First-principles data

Task: estimate the DFT (r2SCAN) result for a (100)-oriented surface of pyrite-type nickel diphosphide (terminated by P over Ni).
Answer: surface energy 1.14 J/m2

Q: What does DFT (r2SCAN) give for a (010)-oriented surface of Dy3InS6 [Pnnm, no. 58] (terminated by Dy over S and S)?
A: The surface energy is 0.94 J/m2.

Task: estimate the DFT (r2SCAN) result for the (11-20) surface of Ho2In [P63/mmc] (ending in Ho2In over Ho2In).
Answer: surface energy 0.99 J/m2

Task: estimate the DFT (r2SCAN) result for the (10-2) surface of CoInTiS3 [P21/m] (ending in S (out of TiS) over Ti (out of TiS) and InS).
Answer: surface energy 0.25 J/m2

Q: What does DFT (r2SCAN) give for a (011)-oriented surface of BKLi2O3 [Pnma, no. 62] (terminated by Li over K)?
A: The surface energy is 0.51 J/m2.

Task: estimate the r²SCAN+rVV10 result for the (0001) surface of Sn4Te5 [P-3m1] (ending in Te over Sn).
Answer: surface energy 0.17 J/m2

Q: What does r²SCAN+rVV10 give for a (10-1)-oriented surface of chromium difluoride dioxide (CrO2F2) [P2_1/c, no. 14] (terminated by O over F)?
A: The surface energy is 0.16 J/m2.

Task: estimate the r²SCAN+rVV10 result for a (100)-oriented surface of GeP3Rb5 [Pnma, no. 62] (terminated by Rb over Rb and P).
Answer: surface energy 0.31 J/m2

Q: What does DFT (r2SCAN) give for a (001)-oriented surface of B2Fe5Si [I4/mcm, no. 140] (terminated by a half-occupied layer of Si over 2 Fe)?
A: The surface energy is 2.30 J/m2.

Task: estimate the DFT (r2SCAN) result for the (001) surface of Nd3ReO7 [Cmcm] (ending in half a plane of NdRe over 2 O).
Answer: surface energy 1.28 J/m2

Task: estimate the r²SCAN+rVV10 result for a (0001)-oriented surface of molybdenum(IV) telluride (MoTe2) [P-6m2, no. 187] (terminated by Te over Mo, Te, Te, Mo, Te and Te).
Answer: surface energy 0.12 J/m2

Task: estimate the DFT (r2SCAN) result for the (0001) surface of AlB2-type YB2 [P6/mmm] (ending in half a plane of Y over 2 B).
Answer: surface energy 2.81 J/m2